Calculated properties

formula & space group & case & method & Seebeck coefficient α for a doping density of 1e+18/cm³ at 900 K [μV K⁻¹] & Seebeck coefficient α for a doping density of 1e+19/cm³ at 900 K [μV K⁻¹] & Seebeck coefficient α for a doping density of 1e+20/cm³ at 900 K [μV K⁻¹] & Seebeck coefficient α for a doping density of 1e+21/cm³ at 900 K [μV K⁻¹] \\
\hline
dysprosium oxysulfide (Dy$_{2}$O$_{2}$S) & P-3m1, No. 164 & electrons as charge carriers & HSE06 hybrid DFT & -653 & -455 & -264 & -112 \\